According to r2SCAN ΔSCF on HSE06 geometries, a Si atom (bonded to 1 F at 1.57 Å and 3 O at 1.59 to 1.61 Å; bonded to the added F; 3.7 Å into the amorphous SiO2 from the interface) at an O vacancy with added 2 F (charge 0; 5.3 Å into the amorphous SiO2 from the interface) in a stack of amorphous SiO2 on amorphous InGaZnO4 (model 2) (remark: atoms' shifts narrowly missed their lab check; one small model of the interface; the frozen core made Si's shifts 12% too large in test molecules) has a change in the same atom's Si 2p binding energy on introducing the defect of 0.33 eV.

According to HSE06 ΔSCF, a Si atom (bonded to 1 O at 1.72 Å, 1 H at 1.73 Å and 3 Si at 2.32 to 2.36 Å; bonded to the added H; 1.2 Å into the Si from the interface) at interstitial H (charge -1; 2.6 Å into the Si from the interface) in a stack of SiO2 on Si(110) (remark: atoms' shifts narrowly missed their lab check; one small model of the interface; the frozen core made Si's shifts 12% too large in test molecules) has a Si 2p binding energy shift with respect to the average in the interior of defect-free silicon of -0.26 eV.